First-principles data

LAK ΔSCF on r²SCAN geometries predicts that an O atom (bonded to 3 Hf at 2.12 to 2.18 Å and 1 Ti at 2.25 Å; 5.1 Å from the defect's centre; 2.2 Å into the monoclinic HfO2(010) from the electrode's outer plane) at an O vacancy (4.2 Å into the monoclinic HfO2(010) from the electrode's outer plane) in a stack of monoclinic HfO2(010) between TiN(001) electrodes (remark: atoms' shifts narrowly missed their lab check; one small model of the interface; the stack has a lower, rebuilt form; atoms move off their sites) has a core-level O 1s binding-energy shift (relative to the same atom without the defect) of 0.84 eV.
ωB97M-V//PBE0-D3(BJ) gives the gas-phase reaction Ge(vinyl)Cl3 → GeCl3 + vinyl (remark: not checked against measurements) a bond dissociation enthalpy at 298 K of 351.7 kJ/mol, a Gibbs energy of reaction at 298 K and 1 bar of 299 kJ/mol, a Gibbs energy of reaction at 500 K and 1 bar of 262 kJ/mol and a Gibbs energy of reaction at 700 K and 1 bar of 225 kJ/mol.
LAK on r²SCAN geometries gives a Ga atom (neighbours O at 1.83, 1.84 and 1.89 Å; nearest metal Ga at 2.82 Å; 3.1 Å from the defect) with the most spin in its sphere at an O vacancy holding one H (charge 0; as H on metal; the missing O was bonded to 3 Ga; nearest metals Ga at 1.8 Å, Ga at 2.0 Å, Ga at 2.7 Å, Ga at 3.1 Å and Ga at 3.4 Å) in amorphous indium-gallium oxide (1:5 In:Ga) (remark: not checked against measurements; a learned potential made the glass; the isotropic part lacks core polarization; this form is never the stable one in HSE06) an isotropic ⁶⁹Ga hyperfine coupling of 2960 MHz, a principal ⁶⁹Ga hyperfine value (smallest in size) of 2881 MHz, a principal ⁶⁹Ga hyperfine value (middle in size) of 2883 MHz and a principal ⁶⁹Ga hyperfine value (largest in size) of 3117 MHz.
DD-RSH-CAM gives interstitial Si in alpha-As2Te3 (space group C2/m) (remark: a lower state may be missing; a further charge may be stable; this method missed its lab check) a highest stable charge of 2 e.
DFT (r2SCAN) gives the Mg-Si pair (Mg_Zn–Si_Zn) in zinc oxide (charge +2) (remark: such values missed their lab check) an initial-state O 1s binding-energy shift from the perfect crystal (one atom 1.0 Å from the defect's centre) of 1.65 eV, an initial-state O 1s binding-energy shift from the perfect crystal (one atom 1.9 Å from the defect's centre) of 1.70 eV, an initial-state O 1s binding-energy shift from the perfect crystal (mean over 2 atoms 2.5 Å from the defect's centre) of 0.52 eV, an initial-state O 1s binding-energy shift from the perfect crystal (mean over 2 atoms 2.9 Å from the defect's centre) of 1.69 eV and an initial-state O 1s binding-energy shift from the perfect crystal (one atom 3.4 Å from the defect's centre) of 0.45 eV.
RPBE predicts that Pt3/Mo(110) (lowest form found, unreacted with the surface) (remark: the same calculation in r2SCAN+rVV10 missed its lab check) has a binding energy per atom against isolated adatoms (positive if bound) of 0.03 eV, an energy to detach one atom as an isolated adatom of 0.11 eV, an energy per atom relative to the bulk metal of -0.89 eV and a binding energy per atom against free atoms (positive if bound) of 5.72 eV.
r²SCAN+rVV10 on r²SCAN geometries predicts that Mo_i in amorphous Al2O3 (charge 0, mean over cells' lowest sites) (remark: not checked against measurements; a learned potential made the glass) has a solution energy (against bulk Mo) of 4.64 eV and a solution energy (against a free Mo atom) of -1.35 eV.
ωB97M-V/SMD//B3LYP-D4 predicts that the second intermediate in the aqueous cleavage of the Si-O bond of Si(NH2)(OH)2-OSiH3 (a cluster model of silicon oxynitride) by H3PO4 (3 further explicit waters, etchant at 1 mol/L, associative path; at this point: adduct) has a Si-O Wiberg bond order (bond to the leaving group) of 0.42, an intrinsic atomic orbital charge on the central Si of 1.87 e and an intrinsic atomic orbital charge on the leaving O of -0.85 e.
HSE06 on r²SCAN geometries predicts that an In atom (bonded to 5 O at 2.07 to 2.21 Å) in amorphous InGaZnO4 generated with a cooling rate of 3 K/ps (defect-free, quenched sample 7) (remark: such values missed their lab check, which had only other elements; a learned potential made the glass) has a quadrupole coupling C_Q of ¹¹⁵In of 158 MHz.
r²SCAN+rVV10//rev-vdW-DF2 predicts that the SiH3 overlayer on tetragonal MoSi2(110) (mixed Mo/Si termination) (1.25 nm² cell) (remark: not checked against measurements) has a mean formation energy per adsorbate (0.8 per nm², against SiH4(g) and H2(g)) of -1.04 eV, a mean formation energy per adsorbate (2.4 per nm², against SiH4(g) and H2(g)) of -1.12 eV, a mean formation energy per adsorbate (3.2 per nm², against SiH4(g) and H2(g)) of -1.13 eV, a mean formation energy per adsorbate (4.0 per nm², against SiH4(g) and H2(g)) of -1.13 eV, a mean formation energy per adsorbate (4.8 per nm², against SiH4(g) and H2(g)) of -1.08 eV and a mean formation energy per adsorbate (5.6 per nm², against SiH4(g) and H2(g)) of -1.04 eV.
PBEsol on rescaled r²SCAN geometries gives a free-standing 2.99 nm thick (110) film of TiN (space group Fm-3m) (20 atomic layers) (remark: not checked against measurements) an excess energy over the bulk crystal (0 K) of 0.117 eV/atom and an excess energy per nominal surface area (0 K) of 2.99 J/m².
DFT (r2SCAN) gives an O atom (neighbours In at 2.05 Å (which has 5 O), In at 2.06 Å (5 O), In at 2.17 Å (6 O); 2.97 Å from the defect) at an O vacancy (charge +1; the missing O was bonded to 3 In and 1 Ga; nearest metals In at 1.9 Å, Ga at 2.2 Å, In at 2.7 Å, In at 3.4 Å and In at 3.6 Å) in amorphous multicomponent oxide with In, Ga and Zn cations in a mole ratio of 2:1:1 (remark: a learned potential made the glass; this form is never the stable one in HSE06) a net s spin on the atom (in its PAW sphere) of 0.007 electrons and a net p spin on the atom (in its PAW sphere) of 0.058 electrons.